First-principles data

GAM gives the (010) surface of ZrGe (space group Cmcm) (10.1 Å film) a work function of 3.26 eV.